First-principles data

r2SCAN run on tetragonal ScZr2Pd2 [P4/mbm] finished: states at the Fermi level per eV per atom of its element (Sc 3d) = 1.03, states at the Fermi level per eV per atom of its element (Zr 4d) = 1.18, states at the Fermi level per eV per atom of its element (Pd 4d) = 0.17
r2SCAN run on Ti3Nb2 [I4/mmm] finished: states at the Fermi level per eV per atom of its element (Ti 3d) = 1.07, states at the Fermi level per eV per atom of its element (Nb 4d) = 0.92
r2SCAN run on Ag14InBi [P4/mmm] finished: states at the Fermi level per eV per atom of its element (Ag 4d) = 0.044, states at the Fermi level per eV per atom of its element (In 5s) = 0.099, states at the Fermi level per eV per atom of its element (In 5p) = 0.82, states at the Fermi level per eV per atom of its element (Bi 6s) = 0.031, states at the Fermi level per eV per atom of its element (Bi 6p) = 0.60
r2SCAN run on hexagonal Zr5Sn3N [P63/mcm] finished: states at the Fermi level per eV per atom of its element (Zr 4d) = 0.78, states at the Fermi level per eV per atom of its element (Sn 5s) = 0.005, states at the Fermi level per eV per atom of its element (Sn 5p) = 0.11, states at the Fermi level per eV per atom of its element (N 2p) = 0.084
r2SCAN run on hexagonal ScPd3 [P63/mmc] finished: states at the Fermi level per eV per atom of its element (Sc 3d) = 0.35, states at the Fermi level per eV per atom of its element (Pd 4d) = 0.11
r2SCAN run on rhombohedral Ti2Cr3Fe [R-3m] finished: states at the Fermi level per eV per atom of its element (Ti 3d) = 0.46, states at the Fermi level per eV per atom of its element (Cr 3d) = 0.58, states at the Fermi level per eV per atom of its element (Fe 3d) = 0.42
r2SCAN run on Rh4Pd2In2C [P4/mmm] finished: states at the Fermi level per eV per atom of its element (Rh 4d) = 1.25, states at the Fermi level per eV per atom of its element (Pd 4d) = 0.57, states at the Fermi level per eV per atom of its element (In 5s) = 0.11, states at the Fermi level per eV per atom of its element (In 5p) = 0.10, states at the Fermi level per eV per atom of its element (C 2p) = 0.11
r2SCAN run on monoclinic Hf4Ti2In3N3 [C2/c] finished: states at the Fermi level per eV per atom of its element (Hf 5d) = 0.51, states at the Fermi level per eV per atom of its element (Ti 3d) = 1.03, states at the Fermi level per eV per atom of its element (In 5s) = 0.012, states at the Fermi level per eV per atom of its element (In 5p) = 0.16, states at the Fermi level per eV per atom of its element (N 2p) = 0.049